Computed values

GGA-PBE run on CuAu-I ordered InGaAs2 (P-4m2, #115), -0.75% isotropic strain within the (001) plane finished: E(ε) − E(0) = 0.824 meV/atom, direction-averaged in-plane stress σ_ip (positive for tension) = -0.640 GPa
GGA-PBEsol run on Sr2TiRuO6 (P4/mmm, #123), +1.2% isotropic strain within the (100) plane (remark: doubtful) finished: E(ε) − E(0) = 3.305 meV/atom, direction-averaged in-plane stress σ_ip (positive for tension) = 3.901 GPa
BKS (force field) run on SiO2 (P6222), +1% biaxial strain in the (0001) plane finished: E(ε) − E(0) = 1.336 meV/atom, direction-averaged in-plane stress σ_ip (positive for tension) = 1.548 GPa
MACE-MPA-0+D3(BJ) (machine-learned potential) run on Ga4Al4N7P (Cm, #8), +2.4% isotropic strain within the (010) plane finished: E(ε) − E(0) = 12.93 meV/atom, direction-averaged in-plane stress σ_ip (positive for tension) = 7.066 GPa
GGA-PBE run on tetragonal LaOCl (P4/nmm), +1.5% biaxial strain in the (100) plane finished: E(ε) − E(0) = 2.889 meV/atom, direction-averaged in-plane stress σ_ip (positive for tension) = 1.630 GPa
RPBE run on In4PAsSb2 (P3m1), -1.5% biaxial strain in the (0001) plane finished: E(ε) − E(0) = 4.188 meV/atom, direction-averaged in-plane stress σ_ip (positive for tension) = -1.361 GPa
SevenNet-l3i5 (machine-learned potential) run on TaNbN2 (P321, #150), uniaxially strained by -0.75% along [1-100] finished: E(ε) − E(0) = 0.498 meV/atom, axial stress under uniaxial loading (tensile positive) = -1.839 GPa
PBE+rVV10L run on MoSTe (R3m, #160), -3% isotropic strain within the (0001) plane finished: E(ε) − E(0) = 25.59 meV/atom, direction-averaged in-plane stress σ_ip (positive for tension) = -6.621 GPa
PET-OMat-S+D3(BJ) (machine-learned potential) run on LiAgSe (P21, #4), +0.5% isotropic strain within the (001) plane (remark: doubtful) finished: E(ε) − E(0) = 0.259 meV/atom, direction-averaged in-plane stress σ_ip (positive for tension) = 0.458 GPa
PBE+D4 run on zinc-blende GaSb (F-43m), -4.5% biaxial strain in the (111) plane finished: E(ε) − E(0) = 48.36 meV/atom, direction-averaged in-plane stress σ_ip (positive for tension) = -6.332 GPa
MACE-MPA-0 (machine-learned potential) run on FeCoNi2 (Pmm2, #25), -1.2% isotropic strain within the (100) plane finished: E(ε) − E(0) = 2.606 meV/atom, direction-averaged in-plane stress σ_ip (positive for tension) = -3.214 GPa
r²SCAN run on tin monoselenide, 2D sheet, under an in-plane biaxial strain of +1.5% (remark: doubtful: it relaxed to a cell whose proportions differ from the given one's by over 8%) finished: E(ε) − E(0) = 2.582 meV/atom, average in-plane stress (tensile positive) = 0.614 N/m
PET-MAD-S 1.6 (machine-learned potential) run on Al4PAs3 (Pmm2), +3% biaxial strain in the (001) plane, other dimensions held finished: E(ε) − E(0) = 18.90 meV/atom, direction-averaged in-plane stress σ_ip (positive for tension) = 4.279 GPa
r²SCAN run on Zr2Nb3C2N3 (Cm, #8), uniaxially strained by +1.5% along [100] (remark: doubtful: it includes the strain energy of another functional's geometry) finished: E(ε) − E(0) = 0.340 meV/atom
LAK run on molybdenum diselenide, 2D sheet, under an in-plane biaxial strain of -2% finished: E(ε) − E(0) = 11.98 meV/atom, average in-plane stress (tensile positive) = -2.955 N/m
PET-OMAD-S (machine-learned potential) run on SnSi2Ge3 (I-4m2, #119), +1.5% isotropic strain within the (001) plane finished: E(ε) − E(0) = 3.084 meV/atom, direction-averaged in-plane stress σ_ip (positive for tension) = 1.365 GPa